Q: What does r2SCAN+rVV10 give for the reaction Zn-O + H2O → Zn-OH + H-O of one molecule with one Zn-O bond in ZnSnO3 in the amorphous state (on average for 3 bonds taken as representative) (remark: this method missed its lab check on reaction energies; a learned potential made the glass; the search is unsure in glasses with a metal; the search may have missed a lower form; at some sites the energy may include a settling of the glass)?
A: The energy of reaction from the separated gas molecule and glass, negative when energetically favored is 0.91 eV.

Task: estimate the PBEsol on r2SCAN geometries result for the point defect Ti_Nb in NbN (niobium mononitride) in P-6m2 (chemical-potential range limited by precipitation of the pure elements or by vacancies forming spontaneously, without other compounds as competing phases) (remark: not checked against measurements).
Answer: Ti impurity formation energy in the Nb-rich limit, referenced to bulk Ti -0.64 eV and Ti impurity formation energy in the N-rich limit, referenced to bulk Ti -3.30 eV

Q: What does PBEsol give for the band of the Hf-N stretch of N bonded to two C and Hf (mixed with the rock of CH3 bonded to C; rock of CH3 bonded to N; the higher in wavenumber of 2 such; 2 modes per cell) at the reacting site after the step N-H* + Hf(NEtMe)4 → N-Hf(NEtMe)3* + HNEtMe on α-cristobalite SiO2(101) with a surface NH2 density of 4.9 nm⁻² (lateral cell size 1.6 nm²) (remark: not checked against measurements; one of several forms of this termination; the product may have lower forms; rough, from few k-points)?
A: The IIR per cell (in-plane, x + y) is 140 km/mol.

Task: estimate the r2SCAN result for a Zn atom (bonded to 5 O; to 4 O without the defect; 3.92 Å from the defect) at an O vacancy (charge 0; the missing O was bonded to 4 Zn; nearest metals Zn at 1.6 Å, Zn at 1.8 Å, Zn at 1.8 Å, Zn at 2.2 Å and Zn at 2.7 Å) in amorphous In-Zn oxide (In:Zn = 1:5) (remark: such values missed their lab check; a learned potential made the glass; it may ionize in a larger cell).
Answer: C_Q(⁶⁷Zn) 26.5 MHz and EFG asymmetry parameter η 0.53

Q: What does PBEsol ΔSCF on r2SCAN+rVV10 geometries give for a surface Ru atom (bonded to H and 9 Ru; level with the adsorbate-free surface's top heavy atom) beside intact adsorbed Hf(OiPr)4 on uncovered (0001) face of ruthenium (θ = 0.63 nm⁻²) (remark: its lab check passed, but had no case like this)?
A: The EB(Ru 3d5/2) (EF = 0, calibrated to one experimental line) is 279.67 eV and the EB(Ru 3d5/2) − EB(substrate Ru 3d5/2) is -0.32 eV.

Task: estimate the optB88-vdW//rev-vdW-DF2 result for the decomposition of HBr* to Br* and H* on the (110) surface of Al3Ta, Al-terminated and precovered with 7.2 Br per nm² (simulation cell of 1.4 nm² in the surface plane) (remark: the same calculation in rev-vdW-DF2 missed its lab check on clean surfaces' barriers; the surface itself rearranges; the layer has a lower arrangement that the search missed; may include a further rebuilding of the surface; the saddle is mainly another motion than the bond's breaking).
Answer: intrinsic activation energy of the surface step, from the adsorbed reactant 0.34 eV

Q: What does HSE06 on r2SCAN geometries give for Ge interstitial at the Lomer dislocation in Ge (germanium) in Fd-3m (Burgers vector 1/2⟨110⟩, line along ⟨110⟩, glide plane (001), core structure: 5/7 ring, one defect per 16.1 Å of line) (remark: not checked against measurements; an electronic state is unsure; the crystal between the cell's cores is strongly sheared)?
A: The ground-state charge of the core-segregated defect, Fermi level 12% of the gap above the valence band edge is 0.00 e, the most stable charge state in the bulk with the Fermi level 12% of the way up the gap is 2 e and the ε(+2/0) − E_VBM in the bulk is 0.34 eV.

Task: estimate the rev-vdW-DF2 result for atomic O adsorbed on Ir(211) precovered with 1.6 (EtCp) per nm² (1.82 nm² cell).
Answer: adsorbate net charge from Bader charge analysis -0.78 e, work-function difference between the surface with and without the adsorbate 0.02 eV and wavenumber of the stiffest harmonic adsorbate mode 552 cm⁻¹

Task: estimate the r2SCAN ΔSCF on r2SCAN+rVV10 geometries result for a surface Al atom (bonded to 3 O, and to N of the adsorbate; 0.3 Å above the adsorbate-free surface's top heavy atom) beside intact adsorbed MeNH2 on bare α-Al2O3 (0001) substrate (θ = 0.73 nm⁻²) (remark: its calibration, in a metal, may not carry over).
Answer: Al 2p3/2 BE (vs. E_vac of the adsorbate-free surface, one-point calibration to experiment) 78.29 eV

Q: What does r2SCAN give for the recoil ejection of HfF from the surface of amorphous HfO2 loaded with 0.8 nm⁻² HF, starting from the bare surface (center-of-mass impulse on HfF along the outward normal, with its Hf atom 2.00 Å below the highest atom and 5 Hf-O bonds to the substrate, cell area 1.19 nm², T = 0 K) (remark: a learned potential made the glass)?
A: The ⟨d(Hf-O)⟩ to the surface before the kick is 2.14 angstrom, the d(Hf-F) within the group, prior to the kick is 1.91 angstrom, the total Bader charge of the group before recoil is 1.96 e, the net atomic charge from Bader analysis of the Hf atom about to be kicked is 2.66 e and the avg. Bader charge (bonded O neighbors, pre-kick) is -1.31 e.

Task: estimate the r2SCAN result for interstitially incorporated Sb in amorphous La2O3 (charge state +1, ground-state site in each structural model, averaged over models) (remark: this method missed its lab check; a learned potential made the glass).
Answer: NN distance around Sb 2.01 angstrom

Task: estimate the PBEsol (partly with r2SCAN force constants) + T-matrix and Boltzmann transport result for the point defect H_P in zinc blende boron phosphide in F-43m (q = -1, S = 1/2, H relaxed off-site, no electron-phonon scattering, defect density 1e20 cm⁻³) (remark: the same calculation in r2SCAN missed its lab check on dopants that give free carriers; leaves out scattering by the defect's spin or reorientation; from a small supercell, whose images affect the defect strongly).
Answer: average inverse relaxation time for phonon-defect scattering at 1.5 THz (mass term only) 0.034 ns⁻¹, average inverse relaxation time for phonon-defect scattering at 2 THz (mass term only) 0.11 ns⁻¹, average inverse relaxation time for phonon-defect scattering at 3 THz (mass term only) 0.51 ns⁻¹, average inverse relaxation time for phonon-defect scattering at 4 THz (mass term only) 1.6 ns⁻¹, average inverse relaxation time for phonon-defect scattering at 6 THz (mass term only) 7.9 ns⁻¹ and average inverse relaxation time for phonon-defect scattering at 8 THz (mass term only) 28 ns⁻¹